Computed values

Compound	Theory	Remark	Dissociation energy at 0 K [eV]
loss of O⁻ from gaseous InO₂⁻ to give InO	ωB97M-V//ωB97X-D3(BJ)	not checked against measurements	4.31
the gas-phase dissociation Mg(CF3)Cl⁻ → Mg(CF3) + Cl⁻	ωB97M-V//ωB97X-D3(BJ)	not checked against measurements	2.31